Simulation summary

1. equilibrium in water between reactants [TeO(OH)5]⁻ + HF and products [TeOF(OH)4]⁻ + H2O: r2SCAN-D4/SMD//B3LYP-D4 with no outer waters (remark: not checked against measurements, and ωB97M-V/SMD's mean absolute error on binding constants is 8.1 log units) log K_eq at 25 °C 7.8
2. ligand-exchange equilibrium [ReO3(OH)(H2O)] + H2O2 ⇌ [ReO2(O2)(OH)(H2O)] + H2O in water, ligand, in any protonation state: peroxide: ωB97M-V/SMD//B3LYP-D4 with no outer waters (remark: not checked against measurements, and ωB97M-V/SMD's mean absolute error on binding constants is 8.1 log units) log K_eq at 25 °C -3.9, standard Gibbs energy of reaction (Δ_rG°) at 25 °C 22.5 kJ mol⁻¹